Q: What does r2SCAN+rVV10 give for the reaction B-N + H2O → B-OH + H-N of one molecule with one B-N bond in amorphous SiBCN with 8 at.% H (Si28B24N54C8H10 model) (at one 1.44 Å bond picked for a low product, with the attacked B bonded to 2 N and 1 C, and the leaving N to 1 H and 2 B at angles of 104° and 114° to the bond) (remark: not checked against measurements; the glass is a bond-switching model; this glass's gap and easiest reactions may be those of defects)?
A: The energy of the unreacted molecule adjacent to the bond vs. the isolated molecule and guest-free glass is -0.24 eV.

Q: What does rev-vdW-DF2 on r2SCAN+rVV10 geometries give for the reaction Ge-O + HF → Ge-F + H-O of one molecule with one Ge-O bond in amorphous GeO2 (at one 1.77 Å bond picked for a low product, with the attacked Ge bonded to 4 O, and the leaving O to 2 Ge at an angle of 114° to the bond) (remark: not checked against measurements; a learned potential made the glass)?
A: The energy of the unreacted molecule adjacent to the bond vs. the isolated molecule and guest-free glass is -0.34 eV.